Computed values

PET-OMAD-S (machine-learned potential) gives GaBSb2 (R3m) a formation energy of 0.27 eV/atom.